Computed values

## ReRb2I6 (Fm-3m)
PBEsol results
remark: not the ground state
net magnetic moment: 0.3 μB/atom

## In2Pd4Ti3 (P-3m1), (10-10) face, 7.7 Å thin film
HSE06 results
density of states within about 0.2 eV of the Fermi level: 0.485 states/eV per atom
spin polarisation near the Fermi level: -2.40 %
largest spin moment on one atom: 1.007 μB

## SiTe (Cmc21), sheet, 1 layer
r²SCAN+D3(BJ) results
cleavage energy: 0.3 J/m2

## ZnRhSc2 (Fm-3m), neutral rhodium vacancy (V_Rh), 32-atom supercell
optB88-vdW results
density of states within about 0.4 eV of the Fermi level: 0.701 states/eV per atom

## La2O3 (R-3c), (0001) surface, 5.1 Å film
HISS+SOC results
calculated band gap: 3.7 eV
expt.: bulk La2O3 (P-3m1): band gap 6.0 eV

## AlNbZrC (P-3m1), aluminum-site germanium (Ge_Al), 1 in every 8 substituted
r²SCAN+SOC results
substitution energy: -0.4 eV

## hexagonal cadmium telluride, tellurium-site silicon (Si_Te), 1 in every 18 substituted
r2SCAN results
substitution energy: 3.7 eV

## Sc3Y5Sb8 (R-3m), neutral antimony vacancy (V_Sb) (next to 3 Sc and 3 Y), 32-atom supercell
r2SCAN results
mean outward shift of the defect site's first shell of neighbours: 0.056 Å
largest shift of a host atom: 0.089 Å

## GaIn4As5 (I-4), (100) face, 4.7 Å thin film
PBEsol+D3 results
remark: doubtful: it includes the strain energy of another functional's geometry
surface energy: 1.0 J/m2

## Ta2SnPtSe8 (P3m1), neutral selenium vacancy (V_Se) (site 7 of 8), supercell size: 36 atoms, reference: pure elements
HSE06+D3(BJ) results
remark: doubtful: it includes the strain energy of another functional's geometry
formation energy: 2.9 eV

## Al3RhIr2 (P4/mmm)
rev-vdW-DF2 results
density of states within about 0.4 eV of the Fermi level: 0.306 states/eV per atom

## CoMoNbTi (F-43m), cobalt-site nickel (Ni_Co), 1 in every 8 substituted
r2SCAN results
remark: doubtful
net spin moment of the cell: 3.756 μB
largest spin moment on one atom: 1.074 μB

## Mg3Sn5O8 (P4mm)
HSE06 results
calculated widest gap near the Fermi level: 1.736 eV
calculated gap between filled and empty levels: 1.736 eV

## FeBaP (P4/nmm), (100) face, 11.4 Å thin film
PBEsol+DMFT results
largest lasting moment of a d shell in the paramagnet: 0.723 μB
largest instantaneous moment of a d shell: 1.777 μB
mass enhancement of the quasiparticles: 1.430

## Zn5S2SeTe2 (R3m), (11-20) surface, 8.1 Å film
PBEsol results
surface energy: 0.3 J/m2

## cesium hexachloroselenate (Fm-3m), (110) face, 7.3 Å thin film
r2SCAN results
electron affinity: 3.9 eV

## Ti2ZrHfN4 (R-3m), (11-20) face, 6.2 Å thin film
PBEsol results
work function: 3.1 eV

## Pt4Ni3Sn (I4/mmm), (100) surface, 7.8 Å film
AM05 results
density of states within about 0.2 eV of the Fermi level: 1.399 states/eV per atom
spin polarisation near the Fermi level: -39.66 %
largest spin moment on one atom: 0.587 μB

## Ga3Pt3Sc (R-3), (10-11) face, 11.0 Å thin film
r²SCAN+rVV10 results
density of states within about 0.2 eV of the Fermi level: 0.370 states/eV per atom

## GaNiTa, (110)-oriented film, thickness ≈ 12 Å, Sn substituted for the outermost Ga
PBEsol results
work function: 4.2 eV

## K4CdP2 (R-3m)
PBEsol+D3(BJ) results
formation energy: -0.3 eV/atom

## Co6Nb4Ta3 (R-3m)
r2SCAN results
elastic constant C33: 396.6 GPa
elastic constant C44: 91.43 GPa
Poisson's ratio (Hill average): 0.291
longitudinal speed of sound in a polycrystal: 5.789 km/s
transverse speed of sound in a polycrystal: 3.145 km/s
elastic Debye temperature: 432.7 K

## Fe4Nb3ZrP4 (Pm)
MACE-MPA-0 (machine-learned potential) results
volume: 13 Å³/atom

## GaAu4La2Si3 (P-4m2)
r²SCAN+rVV10+SOC results
density of states within about 0.4 eV of the Fermi level: 0.342 states/eV per atom